formula  space group  system  theory  minimum Si–S interatomic distance in charge state +4 [Å]  off-center displacement of Si (charge state +4) [Å]  minimum Si–S interatomic distance in charge state +2 [Å]  off-center displacement of Si (charge state +2) [Å]  minimum Si–S interatomic distance in charge state +1 [Å]  off-center displacement of Si (charge state +1) [Å]
triclinic ordered GeSe<sub>0.25</sub>S<sub>0.75</sub>  P-1, No. 2  Si substituting for Se (Si<sub>Se</sub>), alloy with ordered site occupancies  r²SCAN+rVV10  2.19  2.25  2.25  1.10  2.27  1.04